Calculated properties

HSE06-D3//r2SCAN+rVV10 run on NbCl5 bound to hydroxylated monoclinic ZrO2(-111), areal density of bridging OH 4.5/nm², coverage 0.75 × 10¹⁴ cm⁻², molecular state (remark: not checked against measurements; a bond of the surface opens) finished: adsorption energy, defined as E(adsorbate/surface) − E(surface) − E(free adsorbate) = -3.28 eV
r2SCAN-D4//ωB97X-D3(BJ) run on production of CF3⁻ plus P(CF3) by dissociative attachment of a free electron to vapor-phase P(CF3)2 (remark: not checked against measurements) finished: reaction threshold energy from thermochemistry at 0 K = 1.14 eV
transition-state theory on ωB97M-V//r2SCAN+rVV10 with a CCSD(T) cluster correction run on a-SiO2 carrying 1.4 free OH nm⁻², ligand transfer O* + PCl3 → O-PCl2* + Cl*, which hands Cl to a top Si atom (originally bonded to 4 O), 1.45 nm² surface cell (remark: not checked against measurements; one patch of a glass that a learned potential made; the site is in a strained three-membered ring; the surface is metastable, as it has a lower form) finished: log10 of the rate per empty site in s⁻¹ for gas-phase reactant at 1 Torr crossing the barrier at 150 °C = -14.4, log10 of the rate per empty site in s⁻¹ for gas-phase reactant at 1 Torr crossing the barrier at 250 °C = -11.5, log10 of the rate per empty site in s⁻¹ for gas-phase reactant at 1 Torr crossing the barrier at 350 °C = -9.6, log10 of the surface reaction rate constant in s⁻¹ at 150 °C, from the adsorbed state = -8.6, log10 of the surface reaction rate constant in s⁻¹ at 250 °C, from the adsorbed state = -4.7, log10 of the surface reaction rate constant in s⁻¹ at 350 °C, from the adsorbed state = -2.1
RPBE ΔSCF on r2SCAN+rVV10 geometries run on clean Ir(111), Pt atom (in C9H15Pt; bonded to 8 C) of the adsorbed product of the step Pt(MeCp)Me3 → C9H15Pt* + H* (Pt(MeCp)Me3 dissociates at a C-H bond of the ring's methyl), adsorbate coverage of 0.98 per nm² (remark: not checked against measurements; the product may have lower forms; a charge-transfer final state, so the main line may lie higher; less sure for a transition metal in a compound) finished: core-level Pt 4f7/2 binding-energy shift (relative to Pt bonded to 8 C in gaseous Pt(MeCp)Me3, after adding the adsorbate-free surface's work function) = -0.28 eV